Crystal, Symmetry, Method, Remark, Excess enthalpy over a mechanical mixture of Fm-3m Sr2ScCuO6 and Fm-3m Ca2ScCuO6 [meV/atom]
SrCaScCuO6, F-43m, r2SCAN, doubtful: the cell and its end members may not have kept one structure, 3.489